NaBiO2 (P4mm), at 5 GPa by PBE -> cell parameter a 4.092 Å, c lattice constant 3.456 Å, crystallographic density Dx 7.575 g/cm³, average distance from each atom to its closest neighbor 2.241 Å, distance from sodium to the closest atom in its first coordination shell 2.285 Å, longest Na bond length in the first coordination shell 2.285 Å
SrSnO3 (Imma), +2.4% uniaxial strain along [100] by rigid-ion Morse (force field) -> strain energy 5.283 meV per atom, applied uniaxial stress (σ > 0 for tension) 5.234 GPa
ZrSn2PtSe8, sheet by PBE0@PBE -> theoretical energy band gap 1.52 eV
BiInSe3, isolated sheet, +1.5% biaxial strain in its plane by TPSS (remark: doubtful) -> electron affinity 4.71 eV